Calculated properties

## 2H-WS2 (P63/mmc) with 6.25% of the S atoms replaced by F (2.3×10²¹ cm⁻³), bulk vdW solid, neutral dopant array, undoped-host lattice parameters from r2SCAN+rVV10, site point group m, SOC off
LAK on r2SCAN+rVV10 geometries results
remark: not checked against measurements; another form is close in energy, and other methods may prefer it
E_V(doped) − E_V(undoped) with the host cores aligned: -0.045 eV
spectral weight P_Km(k) of the valence band edge state: 95 %
F-projected weight of the valence-band edge: 0.6 %
minority-spin VBM minus majority-spin VBM: 0.050 eV
E_C(doped) − E_C(undoped) with the host cores aligned: -0.016 eV
spectral weight retained by the conduction band edge: 67 %

## Zn-doped InSb (F-43m, 9.0×10²⁰ cm⁻³, 6.25% of In sites substituted), ordered doping with neutral centers, lattice parameters constrained to undoped r2SCAN+rVV10 values, excluding spin-orbit coupling
HSE06 on r2SCAN geometries results
remark: not checked against measurements
E_V(doped) − E_V(undoped) with the host cores aligned: 0.097 eV
spectral weight P_Km(k) of the valence band edge state: 99 %
Zn-projected weight of the valence-band edge: 1.3 %
E_C(doped) − E_C(undoped) with the host cores aligned: 0.083 eV
spectral weight retained by the conduction band edge: 99 %
proportion of the CBM wavefunction residing on Zn: 2.5 %

## cubic SrTiO3 (Pm-3m) doped with Cl on 2.08% of the O sites (1.0×10²¹ cm⁻³), neutral dopants on a regular lattice, r2SCAN cell of the dopant-free crystal, SOC off
LAK on r2SCAN geometries results
remark: not checked against measurements; forms that distort the whole host were lower
E_V(doped) − E_V(undoped) with the host cores aligned: -0.053 eV
spectral weight P_Km(k) of the valence band edge state: 96 %
Cl-projected weight of the valence-band edge: 1.0 %
E_C(doped) − E_C(undoped) with the host cores aligned: 0.059 eV
spectral weight retained by the conduction band edge: 96 %
proportion of the CBM wavefunction residing on Cl: 0.2 %

## MgZnO2 (Pmc2₁) with 12.5% Nb substitution for Mg (2.6×10²¹ cm⁻³), ordered alloy, neutral dopants in a periodic supercell, undoped r2SCAN lattice parameters, without SOC
TASK on r2SCAN geometries results
remark: not checked against measurements
E_V(doped) − E_V(undoped) with the host cores aligned: -0.139 eV
spectral weight P_Km(k) of the valence band edge state: 89 %
Nb-projected weight of the valence-band edge: 0.6 %
minority-spin VBM minus majority-spin VBM: 0.020 eV
E_C(doped) − E_C(undoped) with the host cores aligned: -0.262 eV
spectral weight retained by the conduction band edge: 55 %

## MgZnO2 (Pmc2₁) with 6.25% F substitution for O (2.6×10²¹ cm⁻³), ordered alloy, periodic array of neutral dopants, site beside 2 Mg and 2 Zn, at the undoped r2SCAN lattice, site symmetry m, no spin-orbit coupling
HSE06 on r2SCAN geometries results
remark: not checked against measurements; another form is close in energy, and other methods may prefer it
E_V(doped) − E_V(undoped) with the host cores aligned: -0.128 eV
spectral weight P_Km(k) of the valence band edge state: 86 %
F-projected weight of the valence-band edge: 0.1 %
E_C(doped) − E_C(undoped) with the host cores aligned: -0.470 eV
spectral weight retained by the conduction band edge: 98 %
proportion of the CBM wavefunction residing on F: 2.1 %

## 2H-WS2 (P63/mmc) substitutionally doped with selenium to 7.7×10²⁰ cm⁻³ (2.08% of the sulfur sites), bulk layered host at its undoped r2SCAN+rVV10 lattice constants, regularly spaced neutral dopants, without spin-orbit effects
LAK on r2SCAN+rVV10 geometries results
remark: not checked against measurements
E_V(doped) − E_V(undoped) with the host cores aligned: -0.002 eV
spectral weight P_Km(k) of the valence band edge state: 100 %
Se-projected weight of the valence-band edge: 0.5 %
E_C(doped) − E_C(undoped) with the host cores aligned: -0.009 eV
spectral weight retained by the conduction band edge: 100 %
proportion of the CBM wavefunction residing on Se: 1.1 %

## Zn2SnO4 (P4122) with Ge on 25% of the Sn sites (3.1×10²¹ cm⁻³), periodic array of neutral dopants, at the undoped r2SCAN lattice, no spin-orbit coupling
r2SCAN results
remark: not checked against measurements
E_V(doped) − E_V(undoped) with the host cores aligned: 0.031 eV
spectral weight P_Km(k) of the valence band edge state: 98 %
Ge-projected weight of the valence-band edge: 0.1 %
E_C(doped) − E_C(undoped) with the host cores aligned: -0.023 eV
spectral weight retained by the conduction band edge: 99 %
proportion of the CBM wavefunction residing on Ge: 6.3 %

## R3m InGaZnO4 with 11.1% of the Zn atoms replaced by Re (1.4×10²¹ cm⁻³), crystal with Ga and Zn on separate layers, periodic array of neutral dopants, at the pristine r2SCAN lattice, dopant site point group 1, spin-orbit coupling not included
LAK on r2SCAN geometries results
remark: not checked against measurements; another form is close in energy, and other methods may prefer it
E_V(doped) − E_V(undoped) with the host cores aligned: -0.136 eV
spectral weight P_Km(k) of the valence band edge state: 68 %
Re-projected weight of the valence-band edge: 1.0 %
minority-spin VBM minus majority-spin VBM: 0.053 eV
E_C(doped) − E_C(undoped) with the host cores aligned: 0.137 eV
spectral weight retained by the conduction band edge: 52 %

## Bi-doped InSb (F-43m, 4.5×10²⁰ cm⁻³, 3.12% of Sb sites substituted), ordered doping with neutral centers, lattice parameters constrained to undoped r2SCAN+rVV10 values, excluding spin-orbit coupling
TASK on r2SCAN geometries results
remark: not checked against measurements
E_V(doped) − E_V(undoped) with the host cores aligned: 0.017 eV
spectral weight P_Km(k) of the valence band edge state: 100 %
Bi-projected weight of the valence-band edge: 2.8 %
E_C(doped) − E_C(undoped) with the host cores aligned: -0.030 eV
spectral weight retained by the conduction band edge: 99 %
proportion of the CBM wavefunction residing on Bi: 1.7 %

## α-Ga2O3 (R-3c) doped with Si on 6.25% of the Ga sites (2.6×10²¹ cm⁻³), neutral dopants on a regular lattice, r2SCAN cell of the dopant-free crystal, SOC off
LAK on r2SCAN geometries results
remark: not checked against measurements
E_V(doped) − E_V(undoped) with the host cores aligned: -0.019 eV
spectral weight P_Km(k) of the valence band edge state: 91 %
Si-projected weight of the valence-band edge: 0.1 %
E_C(doped) − E_C(undoped) with the host cores aligned: -0.156 eV
spectral weight retained by the conduction band edge: 99 %
proportion of the CBM wavefunction residing on Si: 2.1 %